Crystal, Case, Functional, Remark, Result
"hydrogen interstitial defect in a-Sn-Zn-O, Sn/Zn = 1/1", "155-atom cell, configuration 2, Fermi energy at the conduction band edge, ½H2 reference", HISS, a learned potential made the glass; not checked against measurements, formation energy at the most stable site (charge +1) -0.99 eV
interstitial hydrogen in amorphous SnO2, "156-atom cell, configuration 5, Fermi energy at the conduction band edge, ½H2 reference", HISS, a learned potential made the glass; not checked against measurements, "formation energy at the most stable site (charge +1) -1.40 eV; formation energy at the most stable site (charge -1, counting only the hydride at -1) 0.62 eV"
"hydrogen interstitial defect in a-Sn-Zn-O, Sn/Zn = 1/2", "154-atom cell, configuration 5, Fermi energy at the conduction band edge, ½H2 reference", r²SCAN, a learned potential made the glass; not checked against measurements, "formation energy at the most stable site (charge +1) -1.21 eV; formation energy at the most stable site (charge -1, counting only the hydride at -1) 0.55 eV"
interstitial H in amorphous In-Zn oxide (In:Zn = 5:1), "174-atom sample no. 4, Fermi level at the conduction band minimum, against ½H2", HISS, a learned potential made the glass; not checked against measurements, "formation energy at the most stable site (charge +1) -1.47 eV; formation energy at the most stable site (charge -1, counting only the hydride at -1) 0.56 eV"
interstitial H in amorphous In-Ga-Sn-Zn oxide (In:Ga:Sn:Zn = 2:1:1:2), "mean over samples, Fermi level at the conduction band minimum, against ½H2", HSE06 (relaxed in HSE06), a learned potential made the glass; not checked against measurements, "formation energy at the most stable site (charge +1) -1.20 eV; formation energy at the most stable site (charge -1, counting only the hydride at -1) 0.94 eV"
hydrogen interstitial (H_i) in a-In-Si-Zn-O with In:Si:Zn = 3:1:2, "145-atom cell, configuration 2, Fermi energy at the conduction band edge, ½H2 reference", r²SCAN, a learned potential made the glass; not checked against measurements, "formation energy at the most stable site (charge +1) -1.20 eV; formation energy at the most stable site (charge -1, counting only the hydride at -1) 0.60 eV"
hydrogen interstitial (H_i) in a-In-Ga-Sn-O with In:Ga:Sn = 4:1:1, "155-atom cell, configuration 3, Fermi energy at the conduction band edge, ½H2 reference", DD-PBE0, a learned potential made the glass; not checked against measurements; includes a lasting rearrangement of the glass, "formation energy at the most stable site (charge -1, as a hydroxyl beside two trapped electrons) -0.50 eV"
"hydrogen interstitial defect in a-In-Ga-O, In/Ga = 1/5", "180-atom cell, configuration 1, Fermi energy at the conduction band edge, ½H2 reference", HISS, a learned potential made the glass; not checked against measurements; includes a lasting rearrangement of the glass, "formation energy at the most stable site (charge -1, as a hydroxyl beside two trapped electrons) 0.02 eV"
hydrogen interstitial (H_i) in a-In-Sn-Zn-O with In:Sn:Zn = 1:1:1, "150-atom cell, configuration 5, Fermi energy at the conduction band edge, ½H2 reference", HISS, a learned potential made the glass; not checked against measurements; includes a lasting rearrangement of the glass, "formation energy at the most stable site (charge -1, as a hydroxyl beside two trapped electrons) -0.67 eV"
interstitial H in amorphous InGaZnO4 (cooled at 3 K/ps), "168-atom sample no. 1, Fermi level at the conduction band minimum, against ½H2", DD-PBE0, a learned potential made the glass; not checked against measurements, "formation energy at the most stable site (charge -1, counting only the hydride at -1) 0.40 eV"
hydrogen interstitial (H_i) in a-In-Ga-Mg-O with In:Ga:Mg = 1:1:1, "mean over samples, Fermi level at the conduction band minimum, against ½H2", r²SCAN, a learned potential made the glass; not checked against measurements, "formation energy at the most stable site (charge +1) -0.88 eV; formation energy at the most stable site (charge -1, counting only the hydride at -1) 0.56 eV"